First-principles data

Crystal; Functional; E − E_initial [eV]
SiO2: α-quartz with 2 N and 1 O added, structure beb13a; PBEsol; -1.13